Calculated properties

interface between Pt and a-HfSiO4
functional: r2SCAN with HSE06 band edges
remark: a learned potential made the glass; doubtful
ΦBp: 3.464 eV

interface between Ca and a-ZrO2
functional: r2SCAN with HSE06 band edges
remark: a learned potential made the glass; doubtful
ΦBp: 4.36 eV

GaN channel with an a-Pr0.6Al0.4O1.5 dielectric
functional: r2SCAN with hybrid band edges
remark: a learned potential made the glass; 4f levels left out
valence band offset (barrier for holes from GaN into Pr0.6Al0.4O1.5): 0.639 eV

interface between crystalline Nb3AlN4 and a-Al2O3
functional: r2SCAN with HSE06 band edges
remark: a learned potential made the glass; doubtful
ΦBp: 4.019 eV

amorphous Y0.9Ge0.1O1.55 on GaN
functional: r2SCAN with hybrid band edges
remark: a learned potential made the glass
valence band offset (barrier for holes from GaN into Y0.9Ge0.1O1.55): 1.276 eV

interface between V3Co and a-SiO2
functional: r2SCAN with HSE06 band edges
remark: a learned potential made the glass; doubtful
ΦBp: 5.18 eV

interface between crystalline Ti3WC4 and a-Al2O3, with 2 interfacial O atoms per nm²
functional: r2SCAN with HSE06 band edges
remark: a learned potential made the glass; doubtful
ΦBp: 2.892 eV

PdZn on amorphous SiO2
functional: r2SCAN with HSE06 band edges
remark: a learned potential made the glass; doubtful
ΦBp: 5.279 eV